DFT results

At the BEEF-vdW level, ordered MgPt2Al0.5Ga1.5 in C2/c, no. 15 shows an average DOS within approximately ±0.4 eV of the Fermi level of 0.350 states/eV per atom.
According to vdW-DF-cx, zirconium niobium palladium antimonide (ZrNbPd12Sb2) in I4/mmm, no. 139 has an average DOS within approximately ±0.4 eV of the Fermi level of 0.511 states/eV per atom.
At the DFT-PBEsol level, intermetallic Pd7Co in I4/mmm, no. 139 (remark: not the ground state) shows an average DOS within approximately ±0.4 eV of the Fermi level of 1.617 states/eV per atom, a max. atomic spin moment ms of 2.131 Bohr magnetons and a maximum zone-centre vibrational frequency of the computational cell of 252.9 cm^-1.
At the DFT-PBEsol level, intermetallic FePdPt2Ni4 in P-4m2, no. 115 shows an average DOS within approximately ±0.4 eV of the Fermi level of 1.208 states/eV per atom, a spin polarization near the Fermi level of -40.23 % and a max. atomic spin moment ms of 2.900 Bohr magnetons.
According to DFT (LDA), Ge3Bi2Se6 in R3m, no. 160 (P = 2 GPa) has an average DOS within approximately ±0.4 eV of the Fermi level of 0.210 states/eV per atom.
At the BEEF-vdW level, palladium nickel tin antimonide (Pd3NiSn2Sb6) in R-3, no. 148 (+0.5% (10-10) biaxial strain) shows an average DOS within approximately ±0.4 eV of the Fermi level of 0.438 states/eV per atom.
According to SCAN+rVV10, intermetallic GdPdBi in P42/mmc, no. 131 has an average DOS within approximately ±0.4 eV of the Fermi level of 0.627 states/eV per atom, a spin polarization near the Fermi level of 16.80 % and a max. atomic spin moment ms of 7.046 Bohr magnetons.
According to DFT-PBEsol, Chevrel-phase Mo6AgSe8 has an average DOS within approximately ±0.4 eV of the Fermi level of 0.589 states/eV per atom.
According to LAK, neodymium rhodium germanide (NdRh6Ge4) in P-6m2, no. 187 has an average DOS within approximately ±0.4 eV of the Fermi level of 0.387 states/eV per atom.
According to rev-vdW-DF2, niobium sulfide (NbS2) in Pa-3, no. 205 has an average DOS within approximately ±0.4 eV of the Fermi level of 1.025 states/eV per atom and a total energy with respect to the R3m structure of 397.2 meV/atom.
According to mBEEF, intermetallic Y4RuNi3 in I4/mmm, no. 139 has an average DOS within approximately ±0.4 eV of the Fermi level of 0.601 states/eV per atom.
According to DFT-r2SCAN, niobium molybdenum oxide (NbMo2O6) in P42/mnm, no. 136 (+3% (100) biaxial strain) has an average DOS within approximately ±0.4 eV of the Fermi level of 0.348 states/eV per atom and a mean in-plane stress σ∥ (positive = tensile) of 8.623 GPa.
According to DFT-r2SCAN, cobalt palladium boride (CoPdB2) in P21/c, no. 14 (uniaxial strain ε = +2% along [010]) has an average DOS within approximately ±0.4 eV of the Fermi level of 0.461 states/eV per atom.
According to TASK, cobalt titanium silicide (Co6TiSi4) in P-6m2, no. 187 (P = 4 GPa) has an average DOS within approximately ±0.4 eV of the Fermi level of 0.638 states/eV per atom.
At the DFT-PBEsol level, intermetallic Nb11Ta in Cmmm, no. 65 (P = 9 GPa) shows an average DOS within approximately ±0.4 eV of the Fermi level of 1.327 states/eV per atom.
According to HISS, lanthanum yttrium oxide (LaY2O4) in Cmcm, no. 63 (+0.75% (001) biaxial strain) (remark: doubtful: the average over energy may be far from the value at the Fermi level itself, and can even change the other way) has an average DOS within approximately ±0.4 eV of the Fermi level of 0.131 states/eV per atom.
At the DFT (LDA) level, ordered Ta0.5Nb0.5SiP in Pm, no. 6 shows an average DOS within approximately ±0.4 eV of the Fermi level of 0.442 states/eV per atom.
According to HISS, Ni3AlAg2Cu9 in Cm has an average DOS within approximately ±0.4 eV of the Fermi level of 0.220 states/eV per atom, a spin polarization near the Fermi level of -4.54 % and a max. atomic spin moment ms of 0.966 Bohr magnetons.
According to optPBE-vdW, AgAuGa2Se4 in Ama2 has an average DOS within approximately ±0.4 eV of the Fermi level of 0.201 states/eV per atom.
According to DFT-PBEsol, vanadium iron sulfide (VFe5S8) in Pm, no. 6 (P = 10 GPa) has an average DOS within approximately ±0.4 eV of the Fermi level of 0.649 states/eV per atom.
According to DFT-PBEsol, intermetallic MoCrW in P-4m2, no. 115 (in the unit cell of TaCrW) has an average DOS within approximately ±0.4 eV of the Fermi level of 1.278 states/eV per atom.
According to DFT-r2SCAN, intermetallic Sr2AgHgBi2 in P3m1, no. 156 (+1.5% (0001) biaxial strain) has an average DOS within approximately ±0.4 eV of the Fermi level of 0.241 states/eV per atom, a strain energy per atom of 3.831 meV/atom and a mean in-plane stress σ∥ (positive = tensile) of 1.235 GPa.
At the TM level, lanthanum iron oxide (LaFe3O4) in Pm-3n, no. 223 shows an average DOS within approximately ±0.4 eV of the Fermi level of 0.794 states/eV per atom, a spin polarization near the Fermi level of -53.24 % and a max. atomic spin moment ms of 3.000 Bohr magnetons.
At the DFT (LDA) level, Ni4Au2CuAgPb8 in C2/m, no. 12 (P = 3 GPa) shows an average DOS within approximately ±0.4 eV of the Fermi level of 0.533 states/eV per atom.